compound  method  remark  thermodynamic threshold (T = 0 K) [eV]
electron-induced heterolytic cleavage GaCl2 → GaCl⁺ + Cl⁻ in the gas phase  PBE0-D3(BJ)//ωB97X-D3(BJ)  not checked against measurements  8.40
the gas-phase ion-pair formation e⁻ + RuH2(PF3)3 → RuH2(PF3)2⁺ (rearranged) + PF3⁻ + e⁻  ωB97M-V//ωB97X-D3(BJ)  not checked against measurements  10.26
gas-phase dissociative electron attachment e⁻ + Mg(allyl)2 → Mg(allyl) + allyl⁻  PBE0-D3(BJ)//ωB97X-D3(BJ)  not checked against measurements  1.67
reaction Co(SiH3)(CO)3(g) + e⁻ → Co(SiH3)(CO)2⁺(g, rearranged) + CO(g) + 2e⁻  ωB97M-V//ωB97X-D3(BJ)  not checked against measurements; far from the other functionals; the double hybrid and the other functionals disagree  8.15
gas-phase dissociative ionization e⁻ + SnMe3Cl → SnMe3 + Cl⁺ + 2 e⁻  r2SCAN-D4//ωB97X-D3(BJ)  not checked against measurements  17.25
the gas-phase dissociative electron attachment e⁻ + MgH(NMe2) → MgH + NMe2⁻  ωB97M-V//ωB97X-D3(BJ)  not checked against measurements  2.49
loss of a neutral Ga atom on electron ionization of gaseous Ga(SiH3) to leave SiH3⁺ and 2 free electrons  r2SCAN-D4//ωB97X-D3(BJ)  not checked against measurements  10.47
electron-induced heterolytic cleavage SiHFCl2 → SiFCl2⁺ + H⁻ in the gas phase  CCSD(T)//ωB97X-D3(BJ)  not checked against measurements  11.45
electron-attachment-induced cleavage of vapor-phase SiOF(OH) into neutral SiO(OH) and the atomic fluorine anion  PBE0-D3(BJ)//ωB97X-D3(BJ)  not checked against measurements  2.87
dissociative electron attachment to gas-phase ReH2 yielding ReH⁻ + H  ωB97M-V//ωB97X-D3(BJ)  not checked against measurements; a ground state's spin is unsure  1.74
gas-phase dissociative electron attachment e⁻ + SnH2(tBu) → SnH(tBu) + H⁻  CCSD(T)//ωB97X-D3(BJ)  not checked against measurements  1.31
reaction ZnH(NH2)(g) + e⁻ → ZnH⁻(g) + NH2(g)  r2SCAN-D4//ωB97X-D3(BJ)  not checked against measurements  2.70